DFT results

## KH3Cu2S2O10 in C2/m, neutral O vacancy (site 3 of 4), 36-atom cell
DFT (PBEsol) results
total magnetic moment per cell: 4 μB
highest spin moment of any atom: 0.631 μB

## α-NiMoO4 in C2/m, Ga substituting for Ni (site 1 of 2), 1 in 4
LDA+SOC results
total magnetic moment per cell: 4.993 μB
highest spin moment of any atom: 1.375 μB
max. abs. orbital moment on a single atom: 0.153 μB

## monoclinic indium orthovanadate in C2/m, Ti-for-In substitution (site 2 of 2), 1 in 4
PBEsol+SOC results
total magnetic moment per cell: 0.998 μB
highest spin moment of any atom: 0.712 μB
max. abs. orbital moment on a single atom: 0.035 μB

## AlNbO4 (aluminum orthoniobate) in F-43m, neutral Nb vacancy, 24-atom cell
DFT (LDA) results
total magnetic moment per cell: 5 μB
highest spin moment of any atom: 0.669 μB

## PdCuGaO4 in Imma, neutral Cu-on-Pd antisite, 28-atom cell
MS-B86bl results
total magnetic moment per cell: 3 μB
highest spin moment of any atom: 0.787 μB

## Al3As2Sb in Pm, neutral Sb vacancy (site 1 of 2), 48-atom cell
DFT (PBEsol) results
total magnetic moment per cell: 1 μB
highest spin moment of any atom: 0.148 μB

## HgGeF6 in R-3, O-for-F substitution, 1 in 24
DFT (r2SCAN) results
total magnetic moment per cell: 1 μB
highest spin moment of any atom: 0.847 μB

## β-magnesium molybdate, Co-for-Mg substitution (site 2 of 2), 1 in 8
DFT (PBEsol) results
total magnetic moment per cell: 3 μB
highest spin moment of any atom: 2.491 μB

## Ba3LaRu2O9 in P63/mmc, neutral Ru-on-Ba antisite (9-fold site), 30-atom cell
DFT (r2SCAN) results
total magnetic moment per cell: 8 μB
highest spin moment of any atom: 1.567 μB

## VPt9Pd2 in P4/mmm, Au-for-Pt substitution (site 4 of 4), 1 in 36
r²SCAN+rVV10 results
remark: doubtful
total magnetic moment per cell: 3.163 μB

## HfZrTiS6 in P3m1, Sb-for-S substitution (site 6 of 6), 1 in 24
optB86b-vdW results
remark: doubtful: the moment doesn't fit the electron count, so bands are partly filled on this k-mesh
total magnetic moment per cell: 0.540 μB
highest spin moment of any atom: 0.103 μB

## Na2AuSn3 in P63/mmc, W-for-Na substitution (6-fold site), 1 in 8
DFT (PBEsol) results
remark: doubtful: the moment doesn't fit the electron count, so bands are partly filled on this k-mesh
total magnetic moment per cell: 0.505 μB
highest spin moment of any atom: 0.353 μB

## V2CdBr6, neutral vanadium-on-Br antisite (next to 3 V) in a sheet, 27-atom cell
DFT (PBEsol) results
remark: not the ground state; doubtful
total magnetic moment per cell: 12 μB
highest spin moment of any atom: 2.599 μB

## B20 CoSi in P213, Be substituting for Si, 6.25% Be
DFT (PBEsol) results
remark: doubtful: the moment doesn't fit the electron count, so bands are partly filled on this k-mesh
total magnetic moment per cell: 1.395 μB
highest spin moment of any atom: 0.147 μB

## K2NaGaI4 in P2/m, neutral Ga-on-I antisite (next to 2 Ga, 3 K and 1 Na), 32-atom cell
AM05 results
total magnetic moment per cell: 1.999 μB
highest spin moment of any atom: 0.359 μB

## V2MnBr6 in C2/m, neutral Br vacancy (next to 1 Mn and 2 V), 27-atom cell
DFT (r2SCAN) results
remark: not the ground state
total magnetic moment per cell: 34 μB
highest spin moment of any atom: 4.635 μB